First-principles data

MS1 gives a neutral interstitial B atom in Co<sub>2</sub>AuSe<sub>4</sub> (I4<sub>1</sub>/amd, no. 141) (28-atom cell, from the pure elements) (remark: doubtful: it includes the strain energy of another functional's geometry) a ΔE<sub>f</sub> of 1.92 eV.
HSE06 gives a neutral Hf vacancy in Hf2TiGe2 (P4/mbm) (30-atom cell, from the pure elements) (remark: doubtful: it includes the strain energy of another functional's geometry) a ΔE<sub>f</sub> of 3.39 eV.
r²SCAN predicts that a neutral Sb antisite on the Al site (next to 4 As) in Al<sub>5</sub>As<sub>4</sub>Sb (Imm2, no. 44) (30-atom cell, from the pure elements) has a ΔE<sub>f</sub> of 2.88 eV.
r2SCAN+D4 predicts that a neutral S-on-Te antisite in In2STe2 (Cm) (35-atom cell, from the pure elements) (remark: doubtful: it includes the strain energy of another functional's geometry) has a ΔE<sub>f</sub> of -0.42 eV.